Calculated properties

| crystal | system | functional | remark | result |
|---|---|---|---|---|
| scission of the Si-N bond of Si(OH)2F-NHSiH3 (a Si3N4 model cluster) by OH⁻ in aqueous solution | extra explicit waters: 3, etchant: 1 M, mechanism: associative | ωB97M-V/SMD//B3LYP-D4 | this method missed its lab check | electronic energy of the reactant complex relative to the isolated reactants -95.7 kJ/mol; ΔE_elec of TS1 (Si–O formation, 2 H transfers) vs. separated reactants -50.2 kJ/mol; ΔEel (separated reactants → INT1 adduct) -109.0 kJ/mol; electronic energy of TS2 (H transfer) relative to the separated reactants -62.7 kJ/mol; ΔE_elec of INT2 (adduct) vs. separated reactants -73.5 kJ/mol; E_elec(TS3, H transfer) − ΣE_elec(isolated reactants) -64.7 kJ/mol |
| the aqueous cleavage of the Si-O bond of Si(OSiH3)F2-OSiH3 (a cluster model of SiO2) by HF | 2 further explicit waters, etchant at 1 mol/L, associative path | ωB97M-V/SMD//B3LYP-D4 | this method missed its lab check | electronic energy of the reactant complex relative to the isolated reactants -30.8 kJ/mol; ΔE_elec of TS1 (Si–F formation, H transfer) vs. separated reactants -23.0 kJ/mol; ΔEel (separated reactants → INT1 adduct) -39.0 kJ/mol; electronic energy of TS2 (H transfer) relative to the separated reactants -27.1 kJ/mol; ΔE_elec of INT2 (adduct) vs. separated reactants -31.2 kJ/mol; relative electronic energy of TS3 (Si-O scission, separated reactants set to zero) -23.2 kJ/mol |
| breaking of the Si-Sn bond in a cluster model of SiGeSn, SiF3-SnH3, on reaction with HF in the aqueous phase | extra explicit waters: 3, etchant: 1 M, mechanism: associative | ωB97M-V/SMD//B3LYP-D4 | this method missed its lab check | electronic energy of the reactant complex relative to the isolated reactants -20.6 kJ/mol; ΔE_elec of TS1 (Si–F formation, 2 H transfers) vs. separated reactants -17.4 kJ/mol; ΔEel (separated reactants → INT1 adduct) -51.5 kJ/mol; Eel(TS2, Si–Sn cleavage) − Eel(separated reactants) 6.6 kJ/mol; Eel(INT2, bond cleaved, new group on the center) − Eel(separated reactants) -5.8 kJ/mol; electronic energy of the third intermediate relative to the separated reactants (with the bond broken and a new group on the center) -21.4 kJ/mol |
| Si–N bond cleavage in Si(OH)2F-NHSiH3 (silicon nitride cluster model) via acid hydrolysis with aqueous H3O⁺ | extra explicit waters: 3, etchant: 1 M, mechanism: associative | ωB97M-V/SMD//B3LYP-D4 | this method missed its lab check | electronic energy of the reactant complex relative to the isolated reactants -32.7 kJ/mol; electronic energy of the Si–O bond-forming first transition state with respect to the separated reactants -29.7 kJ/mol; ΔEel (separated reactants → INT1 adduct) -60.9 kJ/mol; electronic energy of TS2 (H transfer) relative to the separated reactants -50.8 kJ/mol; ΔE_elec of INT2 (adduct) vs. separated reactants -66.5 kJ/mol; relative electronic energy of TS3 (Si-N scission, separated reactants set to zero) -39.8 kJ/mol |
| low-k OSG Si-O hydrolysis (aqueous, ethylenediamine-assisted, cluster model Si(CH3)3-OSiH3) | extra explicit waters: 3, etchant: 1 M, mechanism: associative | ωB97M-V/SMD//B3LYP-D4 | this method missed its lab check | electronic energy of the reactant complex relative to the isolated reactants -30.8 kJ/mol; ΔE_elec of TS1 (Si–O formation, H transfer) vs. separated reactants 28.8 kJ/mol; ΔE_elec of the intermediate (adduct) vs. separated reactants 14.0 kJ/mol; Eel(TS2, Si–O cleavage) − Eel(separated reactants) 22.7 kJ/mol; electronic energy of the post-reaction complex with respect to the separated reactants -29.9 kJ/mol |
| aqueous oxidation of the Si-Si bond of SiH2-SiH2 in the ring SiH2(SiH2)5 (a cluster model of amorphous silicon) by HO2⁻ | multistep oxidation in 1 M etchant with 3 extra explicit solvent waters | ωB97M-V/SMD//B3LYP-D4 | this method missed its lab check | electronic energy of the reactant complex relative to the isolated reactants -33.0 kJ/mol; electronic energy of the Si–O bond-forming first transition state with respect to the separated reactants -23.3 kJ/mol; ΔE_elec of the intermediate (adduct) vs. separated reactants -42.6 kJ/mol; electronic energy of the second transition state relative to the separated reactants (Si-O forms, Si-Si breaks, O-O breaks and H transfer) -8.9 kJ/mol; electronic energy of the post-reaction complex with respect to the separated reactants -540.8 kJ/mol |
| cleavage of the Si–F bond in the Si(SiH3)3–F cluster model of halogen-etched silicon by OH⁻ in aqueous solution | extra explicit waters: 6, etchant: 1 M, mechanism: associative | ωB97M-V/SMD//B3LYP-D4 | this method missed its lab check | electronic energy of the reactant complex relative to the isolated reactants -40.5 kJ/mol; ΔE_elec of TS1 (Si–O formation, H transfer) vs. separated reactants -41.3 kJ/mol; ΔE_elec of the intermediate (adduct) vs. separated reactants -81.8 kJ/mol; Eel(TS2, Si–F cleavage) − Eel(separated reactants) -76.9 kJ/mol; electronic energy of the post-reaction complex with respect to the separated reactants -93.7 kJ/mol |
| the aqueous cleavage of the Si-N bond of SiF2-NH in the ring SiF2NH(SiH2NH)2 (a cluster model of silicon nitride) by water | 3 further explicit waters, in pure water, associative path | ωB97M-V/SMD//B3LYP-D4 | this method missed its lab check | electronic energy of the reactant complex relative to the isolated reactants -25.1 kJ/mol; electronic energy of the Si–O bond-forming first transition state with respect to the separated reactants -7.3 kJ/mol; ΔEel (separated reactants → INT1 adduct) -15.2 kJ/mol; electronic energy of TS2 (H transfer) relative to the separated reactants 1.9 kJ/mol; ΔE_elec of INT2 (adduct) vs. separated reactants -33.7 kJ/mol; TS3 electronic energy relative to the sum of the isolated reactant energies (2-fold H transfer) -9.9 kJ/mol |
| Si–H bond cleavage in the silicon cluster model SiH(SiH3)2-H by HF2⁻ in aqueous solution | extra explicit waters: 4, etchant: 1 M, mechanism: associative | ωB97M-V/SMD//B3LYP-D4 | this method missed its lab check | electronic energy of the reactant complex relative to the isolated reactants -20.0 kJ/mol; electronic energy of the Si–F bond-forming first transition state with respect to the separated reactants 20.0 kJ/mol; ΔE_elec of the intermediate (adduct) vs. separated reactants 13.3 kJ/mol; electronic energy at the second saddle point (breaking Si···H bond, transfer of H) with the separated reactants taken as zero 27.2 kJ/mol; electronic energy of the post-reaction complex with respect to the separated reactants -72.8 kJ/mol |
| scission of the Si-N bond of Si(OH)3-NHSiH3 (a Si3N4 model cluster) by OH⁻ in aqueous solution | extra explicit waters: 3, etchant: 1 M, mechanism: associative | ωB97M-V/SMD//B3LYP-D4 | this method missed its lab check | electronic energy of the reactant complex relative to the isolated reactants -85.7 kJ/mol; electronic energy of the Si–O bond-forming first transition state with respect to the separated reactants -36.6 kJ/mol; ΔEel (separated reactants → INT1 adduct) -71.1 kJ/mol; electronic energy of TS2 (H transfer) relative to the separated reactants -33.1 kJ/mol; ΔE_elec of INT2 (adduct) vs. separated reactants -51.3 kJ/mol; relative electronic energy of TS3 (Si-N scission, separated reactants set to zero) -46.8 kJ/mol |
| aqueous cleavage of the Ga-O bond of Ga(OH)2(H2O)-OSn(OH)3 (a cluster model of an oxide of In, Ga, Zn or Sn, such as IGZO or ITO) by H2O2 (keeping its O-O bond) | 3 additional explicit water molecules, 1 M etchant, pathway in which the metal first binds the incoming group | ωB97M-V/SMD//B3LYP-D4 | this method missed its lab check; includes the metal's uptake of water; the metal may hold too few waters; forms with a further bridge, which can be much lower, were left out | electronic energy of the reactant complex relative to the isolated reactants -123.8 kJ/mol; ΔE_elec of TS1 (Ga–O formation, H transfer) vs. separated reactants -95.8 kJ/mol; electronic energy change from separated reactants to the intermediate in which the metal has gained a ligand other than water and the bond is still intact -136.7 kJ/mol; Eel(TS2, Ga–O cleavage) − Eel(separated reactants) -77.9 kJ/mol; electronic energy of the post-reaction complex with respect to the separated reactants -96.4 kJ/mol |
| the aqueous cleavage of the Sn-O bond of Sn(OH)3-OSn(OH)3 (a cluster model of SnO2) by OH⁻ | 3 further explicit waters, etchant at 1 mol/L, hydrolysis | ωB97M-V/SMD//B3LYP-D4 | this method missed its lab check; includes the metal's uptake of water; the metal may hold too few waters; forms with a further bridge, which can be much lower, were left out | electronic energy of the reactant complex relative to the isolated reactants -225.1 kJ/mol; transition-state electronic energy for Sn–O bond cleavage relative to separated reactants -185.1 kJ/mol; electronic energy of the post-reaction complex with respect to the separated reactants -190.1 kJ/mol |
| neutral Nb–O bond hydrolysis in NbO(OH)2–ONbO(OH)2 (Nb2O5 cluster model) in water | hydrolysis pathway, in pure water, 3 extra water molecules treated explicitly | ωB97M-V/SMD//B3LYP-D4 | this method missed its lab check; includes the metal's uptake of water; the metal may hold too few waters; forms with a further bridge, which can be much lower, were left out | electronic energy of the reactant complex relative to the isolated reactants -88.7 kJ/mol; transition-state electronic energy for Nb–O bond cleavage relative to separated reactants -21.8 kJ/mol; electronic energy of the post-reaction complex with respect to the separated reactants -33.1 kJ/mol |
| the aqueous cleavage of the Si-N bond of Si(NHSiH3)2F-NHSiH3 (a cluster model of silicon nitride) by NH3 | 3 further explicit waters, etchant at 1 mol/L, associative path | ωB97M-V/SMD//B3LYP-D4 | this method missed its lab check | electronic energy of the reactant complex relative to the isolated reactants -26.8 kJ/mol; ΔE_elec of TS1 (Si–O formation, H transfer) vs. separated reactants -8.0 kJ/mol; ΔEel (separated reactants → INT1 adduct) -58.1 kJ/mol; electronic energy of TS2 (H transfer) relative to the separated reactants -24.9 kJ/mol; ΔE_elec of INT2 (adduct) vs. separated reactants -61.2 kJ/mol; electronic energy of TS3 (Si–N bond formation) relative to separated reactants -2.1 kJ/mol |
| the aqueous cleavage of the Ge-Si bond of GeH2(SiH3)-SiH3 (a cluster model of SiGe) by HF | 3 further explicit waters, etchant at 1 mol/L, direct path with no adduct | ωB97M-V/SMD//B3LYP-D4 | this method missed its lab check | electronic energy of the reactant complex relative to the isolated reactants -17.5 kJ/mol; electronic energy of the transition state relative to the separated reactants (Ge-F forms, Ge-O forms, Ge-Si breaks and H transfer) 142.9 kJ/mol; electronic energy of the post-reaction complex with respect to the separated reactants -23.3 kJ/mol |
| H3PO4-assisted Si(NH2)F2-NHSiH3 + H2O reaction (aqueous Si–N cleavage, silicon nitride cluster model) | extra explicit waters: 3, etchant: 1 M, mechanism: associative | ωB97M-V/SMD//B3LYP-D4 | this method missed its lab check | electronic energy of the reactant complex relative to the isolated reactants -29.0 kJ/mol; electronic energy of the Si–O bond-forming first transition state with respect to the separated reactants -21.8 kJ/mol; ΔEel (separated reactants → INT1 adduct) -90.0 kJ/mol; electronic energy change from the separated reactants to the second transition state, in which a new Si–O bond is formed -72.8 kJ/mol; ΔE_elec of INT2 (adduct) vs. separated reactants -101.5 kJ/mol; TS3 electronic energy relative to the sum of the isolated reactant energies (2-fold H transfer) -75.9 kJ/mol |